Simulation summary

* scandium rhodium phosphide (ScRh₃P₂) (C2/m): r2SCAN ⟨q_Bader⟩(Sc) 1.69 e, ⟨q_Bader⟩(Rh) -0.34 e, ⟨q_Bader⟩(P) -0.34 e
* copper mercury oxide (Cu₂HgO₄) (I4₁/a): r2SCAN per-atom electron population of the occupied Cu(3d) states 9.0, VBM-referenced center of mass of the occupied Cu 3d partial DOS -3.25 eV, per-atom electron population of the occupied Hg(5d) states 9.9, VBM-referenced center of mass of the occupied Hg 5d partial DOS -4.94 eV, per-atom electron population of the occupied O(2p) states 5.0, VBM-referenced center of mass of the occupied O 2p partial DOS -3.27 eV